First-principles data

r2SCAN meta-GGA predicts that the Lu2Pd3Ga (0001) surface [P-3m1] has a specific surface energy of 1.11 J m-2. r²SCAN+rVV10 predicts that Sn3Te4 [Pm-3m] has a bulk modulus B of 46 GPa.